r2SCAN run on hexagonal Ca3CuAl3Ge2 (P-62m) finished: mean Bader basin volume (Ca) = 13.6 Å³, mean Bader basin volume (Cu) = 24.3 Å³, mean Bader basin volume (Al) = 16.9 Å³, mean Bader basin volume (Ge) = 33.1 Å³
r2SCAN run on tetragonal YFePdGe2 (I-4m2) finished: mean Bader basin volume (Y) = 15.8 Å³, mean Bader basin volume (Fe) = 13.6 Å³, mean Bader basin volume (Pd) = 19.6 Å³, mean Bader basin volume (Ge) = 19.5 Å³
r2SCAN run on Ca4PdAg (P4/mcc) finished: mean Bader basin volume (Ca) = 20.2 Å³, mean Bader basin volume (Pd) = 46.6 Å³, mean Bader basin volume (Ag) = 47.5 Å³
r2SCAN run on hexagonal SrZnOS (P6_3mc) finished: mean Bader basin volume (Sr) = 17.8 Å³, mean Bader basin volume (Zn) = 13.1 Å³, mean Bader basin volume (O) = 17.4 Å³, mean Bader basin volume (S) = 28.3 Å³
r2SCAN run on orthorhombic BaMgSn2 (Pnma) finished: mean Bader basin volume (Ba) = 30.6 Å³, mean Bader basin volume (Mg) = 8.9 Å³, mean Bader basin volume (Sn) = 43.8 Å³
r2SCAN run on tetragonal Sc5In2Sb (I4/mcm) finished: mean Bader basin volume (Sc) = 14.8 Å³, mean Bader basin volume (In) = 34.8 Å³, mean Bader basin volume (Sb) = 40.8 Å³
r²SCAN+rVV10 run on tetragonal K8CaPo6 (I-42m) finished: mean Bader basin volume (K) = 23.4 Å³, mean Bader basin volume (Ca) = 18.5 Å³, mean Bader basin volume (Po) = 63.9 Å³
r2SCAN run on orthorhombic Y3Mg2RhPt2Zn (Amm2) finished: mean Bader basin volume (Y) = 15.8 Å³, mean Bader basin volume (Mg) = 7.3 Å³, mean Bader basin volume (Rh) = 34.8 Å³, mean Bader basin volume (Pt) = 34.9 Å³, mean Bader basin volume (Zn) = 17.6 Å³
r2SCAN run on orthorhombic Ca2Cu5Zn4 (Fmmm) finished: mean Bader basin volume (Ca) = 14.1 Å³, mean Bader basin volume (Cu) = 17.4 Å³, mean Bader basin volume (Zn) = 17.0 Å³
r²SCAN+rVV10 run on orthorhombic Na8As2Te (Immm) finished: mean Bader basin volume (Na) = 10.9 Å³, mean Bader basin volume (As) = 58.9 Å³, mean Bader basin volume (Te) = 63.5 Å³
r2SCAN run on cubic Ag2Zn2F7 (Fd-3m) finished: mean Bader basin volume (Ag) = 16.5 Å³, mean Bader basin volume (Zn) = 8.5 Å³, mean Bader basin volume (F) = 12.8 Å³
r2SCAN run on orthorhombic Ba2SrTi3O9 (Cmm2) finished: mean Bader basin volume (Ba) = 20.2 Å³, mean Bader basin volume (Sr) = 15.8 Å³, mean Bader basin volume (Ti) = 6.9 Å³, mean Bader basin volume (O) = 12.4 Å³
r2SCAN run on rhombohedral Au2SiBi (R-3m) finished: mean Bader basin volume (Au) = 23.1 Å³, mean Bader basin volume (Si) = 13.5 Å³, mean Bader basin volume (Bi) = 24.8 Å³
r²SCAN+U run on trigonal K2BaMnV2O8 (P-3m1) finished: mean Bader basin volume (K) = 17.0 Å³, mean Bader basin volume (Ba) = 24.8 Å³, mean Bader basin volume (Mn) = 9.8 Å³, mean Bader basin volume (V) = 7.3 Å³, mean Bader basin volume (O) = 15.5 Å³
r²SCAN+U run on Cs2KMnF6 (I4/mmm) finished: mean Bader basin volume (Cs) = 33.7 Å³, mean Bader basin volume (K) = 17.9 Å³, mean Bader basin volume (Mn) = 7.5 Å³, mean Bader basin volume (F) = 15.3 Å³
r2SCAN run on Ca2Pd5SnGe2 (P4/mbm) finished: mean Bader basin volume (Ca) = 13.3 Å³, mean Bader basin volume (Pd) = 21.2 Å³, mean Bader basin volume (Sn) = 19.8 Å³, mean Bader basin volume (Ge) = 16.1 Å³
r2SCAN run on rhombohedral LaIrSi2 (R-3m) finished: mean Bader basin volume (La) = 22.0 Å³, mean Bader basin volume (Ir) = 24.8 Å³, mean Bader basin volume (Si) = 15.4 Å³
r2SCAN run on ε-Cu3Sn (Pmmn) finished: mean Bader basin volume (Cu) = 12.7 Å³, mean Bader basin volume (Sn) = 18.2 Å³
r²SCAN+rVV10 run on C6H15CdN9O3 (Cc) finished: mean Bader basin volume (Cd) = 15.7 Å³, mean Bader basin volume (C) = 7.7 Å³, mean Bader basin volume (O) = 19.2 Å³, mean Bader basin volume (N) = 12.6 Å³, mean Bader basin volume (H) = 4.3 Å³
r2SCAN run on Na4Yb2GeP4 (Cc) finished: mean Bader basin volume (Na) = 10.5 Å³, mean Bader basin volume (Yb) = 17.7 Å³, mean Bader basin volume (Ge) = 15.7 Å³, mean Bader basin volume (P) = 39.1 Å³
r2SCAN run on Y2ScRhAl3Ge2 (Amm2) finished: mean Bader basin volume (Y) = 15.4 Å³, mean Bader basin volume (Sc) = 11.9 Å³, mean Bader basin volume (Rh) = 33.0 Å³, mean Bader basin volume (Al) = 11.3 Å³, mean Bader basin volume (Ge) = 30.1 Å³
r2SCAN run on ScHfZr2N (P4/mmm) finished: mean Bader basin volume (Sc) = 13.2 Å³, mean Bader basin volume (Hf) = 24.2 Å³, mean Bader basin volume (Zr) = 21.7 Å³, mean Bader basin volume (N) = 13.4 Å³
r²SCAN+rVV10 run on monoclinic Ag2PdBr8 (C2/m) finished: mean Bader basin volume (Ag) = 20.0 Å³, mean Bader basin volume (Pd) = 14.2 Å³, mean Bader basin volume (Br) = 34.0 Å³
r2SCAN run on orthorhombic Pd3Ag4 (Immm) finished: mean Bader basin volume (Pd) = 16.6 Å³, mean Bader basin volume (Ag) = 15.8 Å³
r2SCAN run on CaAu2Zn2Ga (P-3m1) finished: mean Bader basin volume (Ca) = 13.9 Å³, mean Bader basin volume (Au) = 26.8 Å³, mean Bader basin volume (Zn) = 15.4 Å³, mean Bader basin volume (Ga) = 16.1 Å³
r²SCAN+U run on monoclinic CoMnSeO6 (C2/c) finished: mean Bader basin volume (Co) = 6.9 Å³, mean Bader basin volume (Mn) = 8.3 Å³, mean Bader basin volume (Se) = 6.2 Å³, mean Bader basin volume (O) = 10.7 Å³
r2SCAN run on monoclinic Ag2Au6Sn (C2/m) finished: mean Bader basin volume (Ag) = 15.8 Å³, mean Bader basin volume (Au) = 19.0 Å³, mean Bader basin volume (Sn) = 17.6 Å³
r²SCAN+U run on monoclinic KMn6(P3O10)(P2O7)2 (P2_1/m) finished: mean Bader basin volume (K) = 19.6 Å³, mean Bader basin volume (Mn) = 10.4 Å³, mean Bader basin volume (P) = 2.8 Å³, mean Bader basin volume (O) = 14.6 Å³
r2SCAN run on orthorhombic Sc2ZrZn (Imm2) finished: mean Bader basin volume (Sc) = 14.3 Å³, mean Bader basin volume (Zr) = 29.4 Å³, mean Bader basin volume (Zn) = 27.1 Å³
r2SCAN run on Ni2BeSi2 (P-3m1) finished: mean Bader basin volume (Ni) = 14.2 Å³, mean Bader basin volume (Be) = 2.2 Å³, mean Bader basin volume (Si) = 12.7 Å³
r2SCAN run on Zr6Co2Rh (Immm) finished: mean Bader basin volume (Zr) = 17.4 Å³, mean Bader basin volume (Co) = 19.3 Å³, mean Bader basin volume (Rh) = 28.5 Å³
r2SCAN run on monoclinic RhAuAl2 (Cm) finished: mean Bader basin volume (Rh) = 22.7 Å³, mean Bader basin volume (Au) = 24.0 Å³, mean Bader basin volume (Al) = 6.2 Å³